DFT results

- MgZn2O3 (Cmc2_1, No. 36), Cmc21 site ordering, fraction of unlike pairs = 56%: MACE-MPA-0 (machine-learned potential) E − E(Cmc21 order, 33% unlike pairs) -3.933 meV atom⁻¹